Calculated properties

r2SCAN predicts that an ordered alloy with Cu on 1 of 16 Mo sites in Mo [Im-3m] (neutral Mo15Cu cell of symmetry Pm-3m, in tension along [100], other stresses relaxed) has an interatomic distance for the most elongated Mo–Mo neighbor pair under 11.2% tensile strain of 3.546 Å, an interatomic distance for the most elongated Mo–Mo neighbor pair under 12.5% tensile strain of 3.592 Å, an interatomic distance for the most elongated Mo–Mo neighbor pair under 13.8% tensile strain of 3.633 Å and an interatomic distance for the most elongated Mo–Mo neighbor pair under 15% tensile strain of 3.670 Å.